Simulation summary

N4 Ti3 Zr1 (#221)
functional: WC
near-Fermi-level density of states (DOS, window half-width ≈ 0.4 eV): 0.402 states/eV per atom

B1 La1 Rh3 (#221)
functional: AM05
remark: doubtful
near-Fermi-level density of states (DOS, window half-width ≈ 0.4 eV): 0.546 states/eV per atom

Mo3 Re1 Te8 (#25), Sb_Te (site 4 of 4), 3.12% Sb
functional: r2SCAN+rVV10
near-Fermi-level density of states (DOS, window half-width ≈ 0.4 eV): 0.258 states/eV per atom

Nb2 Pd1 S3 Se3, V_Nb× (next to 4 S and 3 Se) in a sheet, 27-atom cell
functional: r2SCAN
near-Fermi-level density of states (DOS, window half-width ≈ 0.4 eV): 0.188 states/eV per atom

HfZrTiSe6 (P3m1), Br substituting for Se (site 5 of 6), 16.7% Br
functional: rev-vdW-DF2
near-Fermi-level density of states (DOS, window half-width ≈ 0.4 eV): 0.352 states/eV per atom

Ge2SiC (Pmm2)
functional: PBEsol
near-Fermi-level density of states (DOS, window half-width ≈ 0.4 eV): 0.240 states/eV per atom

TaTiCo6Al4 (Pmm2)
functional: r2SCAN
near-Fermi-level density of states (DOS, window half-width ≈ 0.4 eV): 0.334 states/eV per atom
near-EF spin polarization: 58.45 %
largest on-site spin moment: 0.909 μ_B

Bi1 In7 (#187), V_In× (site 1 of 3), 24-atom cell
functional: r2SCAN
near-Fermi-level density of states (DOS, window half-width ≈ 0.4 eV): 0.503 states/eV per atom

face-centered cubic platinum, Hᵢ×, 27-atom cell
functional: SCAN
near-Fermi-level density of states (DOS, window half-width ≈ 0.4 eV): 1.400 states/eV per atom

SiGe (C2/c), neutral Si vacancy, 32-atom cell
functional: PBEsol
near-Fermi-level density of states (DOS, window half-width ≈ 0.4 eV): 0.201 states/eV per atom

La1 Mn1 Si1 (#129), In_Si, 25% In
functional: WC
near-Fermi-level density of states (DOS, window half-width ≈ 0.4 eV): 1.014 states/eV per atom
near-EF spin polarization: -26.38 %
total spin moment per cell: 7.776 μ_B
largest on-site spin moment: 2.097 μ_B

C1 N2 Ti3 (#12)
functional: LDA
near-Fermi-level density of states (DOS, window half-width ≈ 0.4 eV): 0.355 states/eV per atom

Ag1 Al3 (#12)
functional: r2SCAN
remark: doubtful
near-Fermi-level density of states (DOS, window half-width ≈ 0.4 eV): 0.300 states/eV per atom

Au1 Th1 (#63), V_Th×, under +1.5% of biaxial strain in the (001) plane, 24-atom cell
functional: PBEsol
near-Fermi-level density of states (DOS, window half-width ≈ 0.4 eV): 1.064 states/eV per atom

zirconium triselenide (#11), La_Zr, 25% La
functional: r2SCAN+D3(BJ)
near-Fermi-level density of states (DOS, window half-width ≈ 0.4 eV): 0.348 states/eV per atom

C1 N1 Zr2 (#166), Hf_Zr, 1 in 14
functional: r2SCAN+rVV10
near-Fermi-level density of states (DOS, window half-width ≈ 0.4 eV): 0.235 states/eV per atom